## Zn substituting for Al near the a-Al<sub>2</sub>O<sub>3</sub>/a-InGaZn<sub>4</sub>O<sub>7</sub> interface, 5.2 Å from interface 1 in a-Al<sub>2</sub>O<sub>3</sub>, coordinated by 4 O
DFT-HSE06 results
remark: one site in one model; a metastable level; the glass itself may hold the carrier; this method missed its lab check
defect level (0/-1) above E<sub>V</sub> of a-InGaZn<sub>4</sub>O<sub>7</sub>: 0.89 eV
(0/-1) charge transition level below the CBM of amorphous InGaZn<sub>4</sub>O<sub>7</sub>: 1.59 eV
defect level (0/-1) above E<sub>V</sub> of a-Al<sub>2</sub>O<sub>3</sub>: 1.03 eV
(0/-1) charge transition level below the CBM of amorphous Al<sub>2</sub>O<sub>3</sub>: 4.41 eV

## near-interfacial O_i defect in an a-HfO<sub>2</sub>/a-InGaZn<sub>4</sub>O<sub>7</sub> stack, 1.9 Å deep in the a-HfO<sub>2</sub> layer measured from interface 1, with bonds to 2 Hf and 1 O when charged +2, and to 4 Hf when charged -2
DFT-r2SCAN results
remark: one site in one model; a metastable level in HSE06; the glass itself may hold the carrier; the same calculation in HSE06 missed its lab check
defect level (0/-1) above E<sub>V</sub> of a-InGaZn<sub>4</sub>O<sub>7</sub>: 1.05 eV
defect level (-1/-2) above E<sub>V</sub> of a-InGaZn<sub>4</sub>O<sub>7</sub>: 0.65 eV